DFT results

| crystal | space group | theory | result |
|---|---|---|---|
| AuNi2La5 | I4/mcm | r2SCAN | N(EF) 0.89 per eV per atom |
| ZrCrInS3 | Cmcm | r2SCAN | volume 21.1 Å3/atom |